DFT results

Crystal; Symmetry; System; Theory; Remark; Result
Eu2OI2; Ibam; S_{O} defect, 1 in every 6 substituted; DFT-r2SCAN; doubtful: it includes the strain energy of another functional's geometry; substitutional energy 2.26 eV
Ga3CuBa; I4mm; -; PET-OMat-S (machine-learned potential); -; bulk modulus K 50 GPa
Sn2Ge4SeTe5; Pm; Te_{Ge}[0] defect (next to 1 Se and 5 Te), supercell size: 48 atoms, reference: pure elements; SCAN; doubtful: it includes the strain energy of another functional's geometry; energy of formation 1.03 eV
TiSn2S2Se4; P-3m1; Zr substituting for Ti, 1 in 4; MACE-MPA-0 (machine-learned potential); doubtful: it includes the strain energy of another functional's geometry; substitutional energy -0.74 eV
Ga6In2AsP3Sb4; Fmm2; -; DFT-HSE06; -; E_f -0.29 eV atom⁻¹
Al2GaSc2N5; R3m; V_{N}[0] defect (site 4 of 5), simulation box of 40 atoms; DFT-r2SCAN; -; "mean radial displacement of the defect's first coordination shell (positive outward) 0.057 angstrom; largest displacement magnitude among host-lattice atoms 0.077 angstrom"
Li2NaTeF; P4/mmm; -; DFT-PBEsol; -; Debye temperature from elastic constants 340.1 K
(10-10)-oriented Zr6GeBi2 surface; P-62m; 13.2 Å thick film; DFT (LDA); doubtful: it includes the strain energy of another functional's geometry; specific surface energy 1.48 J/m^2
(111)-oriented Sn2Cu surface; Fm-3m; 7.4 Å thick film; r²SCAN+SOC; -; specific surface energy 0.41 J/m^2
Pt2SeS3; P-3m1; -; rev-vdW-DF2; -; "density of states within about 0.4 eV of the Fermi energy 0.165 states/eV per atom; ΔE_mix vs. P-3m1 PtS2 and P-3m1 PtSe2 4.324 meV atom⁻¹"
Ga3InZn2Mg12; P-6; -; SevenNet-0 (machine-learned potential); -; "aggregate shear-wave velocity VS 1.697 km s⁻¹; Debye temperature from elastic constants 208.2 K"
Ga2Ni2LaMg; P-3m1; -; PET-OMat-S (machine-learned potential); -; bulk modulus K 81 GPa
AuAg4In7; Amm2; neutral B interstitial, 24-atom cell, from the pure elements; DFT-PBEsol; -; energy of formation 1.77 eV
Cd4SeS2Te; Cm; -; HSE06@PBE; -; calculated electronic band gap 1.17 eV
Al4PSb3; R3m; neutral Sb-on-P antisite, 32-atom cell, from the pure elements; PET-OMAD-S (machine-learned potential); -; energy of formation 0.48 eV
Mn2SnF6; P-31m; -; r²SCAN+rVV10; -; calculated electronic band gap 2.62 eV
(100)-oriented Ti6CN3 surface; P21/m; 8.0 Å thick film; rVV10; doubtful: it includes the strain energy of another functional's geometry; specific surface energy 2.60 J/m^2
(001)-oriented TaTiB3 surface; Cmcm; 9.2 Å thick film; DFT-r2SCAN; -; "mean distance to the closest neighbouring atom 1.986 angstrom; film thickness (nucleus to nucleus) 7.703 angstrom; closest atom–atom distance 1.716 angstrom"
D019 Co3W; P63/mmc; Li_{Co} defect, 1 in every 18 substituted; DFT-PBEsol; -; substitutional energy 1.31 eV
(100)-oriented NiHf4Ge surface; I422; 9.7 Å thick film; DFT-HSE06; -; density of states within about 0.2 eV of the Fermi energy 0.792 states/eV per atom
BaPtZn3; I4mm; (100) surface, 8.8 Å film; DFT-PBEsol; doubtful: the cells may differ in a second way, such as a distortion that only some of them made, so their differences needn't come from the stated change; work function Φ 2.60 eV
ThCr2Si2-type BaRu2As2; I4/mmm; Zn substituting for As, 25% Zn; DFT-r2SCAN; -; "cell length a 4.320 angstrom; c-axis lattice parameter 11.42 angstrom; average distance from the dopant site to its 4 nearest neighbors 2.495 angstrom; volumetric strain based on volume per atom -0.912 %"
La3CuO6; P2/m; -; DFT-PBEsol; -; bulk modulus K 130 GPa
Al5GaCo6; Cmmm; Ga_{Al}[0] defect (site 3 of 3), supercell size: 36 atoms, reference: pure elements; DFT-r2SCAN; -; energy of formation 0.73 eV